[TASK] extra H atom at an interstitial site near the amorphous HfO2/amorphous SiO2 interface, 2.5 Å into the amorphous SiO2 from interface 2, bonded to 1 O at charge +1, bonded to 1 Si at charge -1 (remark: one site in one model; a metastable level in HSE06; includes a wider rearrangement of the stack; the H stays a proton, with its electrons on the stack's own atoms; the same calculation in HSE06 missed its lab check): thermodynamic transition level ε(+1/0) relative to the valence band maximum of amorphous HfO2 = 4.45 eV